{"formula": "TiN", "case": "(112̄0)-cut slab, thickness ~7 Å, Cr replacing the outermost Ti atoms", "xc": "DFT-PBE", "density of states within about 0.2 eV of the Fermi level [states/eV per atom]": 0.374, "spin polarisation near the Fermi level [%]": 29.52, "largest spin moment on one atom [μB]": 1.407}
{"formula": "Ti2PtAu", "sg": "P4/mmm", "case": "(110) surface, 4.0 Å film", "xc": "WC", "density of states within about 0.2 eV of the Fermi level [states/eV per atom]": 1.696}
{"formula": "Au", "case": "(111) surface plane, thickness t = 7.0 Å", "xc": "rSCAN", "remark": "doubtful", "density of states within about 0.2 eV of the Fermi level [states/eV per atom]": 0.279}
{"formula": "WMoC", "sg": "Pna21", "case": "(010) surface, 6.1 Å film", "xc": "optB88-vdW", "density of states within about 0.2 eV of the Fermi level [states/eV per atom]": 0.726}